Simulation summary

Q: What does r2SCAN give for SnGe3C2 in Cm?
A: The shortest Ge nearest-neighbour distance is 2.025 Å and the d_max from Ge to its first coordination shell is 2.068 Å.

Q: What does r2SCAN give for monoclinic ordered Cd0.5Zn0.5Sn0.5Ge0.5O2 in No. 6?
A: The shortest Ge nearest-neighbour distance is 1.940 Å and the d_max from Ge to its first coordination shell is 2.570 Å.

Task: estimate the r2SCAN result for Sn3Ge5 in Cm.
Answer: shortest Ge nearest-neighbour distance 2.475 Å and d_max from Ge to its first coordination shell 2.709 Å

Task: estimate the r2SCAN result for Sc2SiGeO7 in Cm.
Answer: shortest Ge nearest-neighbour distance 1.732 Å and d_max from Ge to its first coordination shell 1.745 Å

Q: What does r²SCAN+rVV10 give for monoclinic ordered GeS1.5Se0.5 in No. 6?
A: The shortest Ge nearest-neighbour distance is 2.395 Å and the d_max from Ge to its first coordination shell is 2.520 Å.